Q: What does r²SCAN give for C on N's site next to P on Si's site in β-Si3N4 (P63/m) (charge 0, C1 symmetry, local vibrational mode: the highest of 2) (remark: may lie within the host's longitudinal optical band)?
A: The kinetic energy distribution (KED) fraction for the C atom in the defect is 0.71, the kinetic energy distribution (KED) fraction for the P atom in the defect is 0.10, the mode KE fraction on one Si (1.77 Å from defect C) is 0.03 and the vibration angle of the defect's C atom with respect to the c-axis is 56 °.

Q: What does r²SCAN give for C_i in 4H-SiC (P6_3mc) (4H polytype, charge 0, Cs symmetry, local vibrational mode: the highest of 4, mainly a stretch of C-C) (remark: the ground state's spin is unsure)?
A: The modal kinetic energy fraction (one C at 1.36 Å from the defect C) is 0.52, the kinetic energy distribution (KED) fraction for the C atom in the defect is 0.48 and the vibration angle of the defect's C atom with respect to the c-axis is 58 °.

Task: estimate the r²SCAN result for the Na_i–C_Si center in α-quartz SiO2 (P3_221) (charge +1, C1 symmetry, local vibrational mode: the 3rd highest of 5, in a phonon gap).
Answer: kinetic energy distribution (KED) fraction for the C atom in the defect 0.35, mode kinetic energy fraction on O at 1.36 Å from the defect's C 0.22, mode kinetic energy fraction on O at 1.41 Å from the defect's C 0.10, fraction of the mode's kinetic energy on a nearby Si atom 0.07, mode kinetic energy fraction on O at 1.42 Å from the defect's C 0.04 and fraction of the mode's kinetic energy on a nearby O atom 0.04

Task: estimate the r²SCAN result for H_i in m-HfO2 (charge -1, C1 symmetry, local vibrational mode: the highest of 3).
Answer: kinetic energy distribution (KED) fraction for the H atom in the defect 0.98

Task: estimate the r²SCAN result for the Cl_i–Bi_Si center in diamond cubic Si (charge 0, C1 but nearly Cs symmetry, local vibrational mode: the only one, mostly of atoms other than the defect's Cl) (remark: may depend on the cell's size and k-points).
Answer: mode KE fraction on one Si (2.09 Å from defect Cl) 0.38, fraction of the mode's kinetic energy on a nearby Si atom 0.28 and kinetic energy distribution (KED) fraction for the Cl atom in the defect 0.09

Task: estimate the r²SCAN result for the H_i–Mg_Ga center in wurtzite GaN (charge 0, Cs symmetry, local vibrational mode: the 3rd highest of 4, a bend or wag of H across its bond to N).
Answer: kinetic energy distribution (KED) fraction for the H atom in the defect 0.96 and vibration angle of the defect's H atom with respect to the c-axis 88 °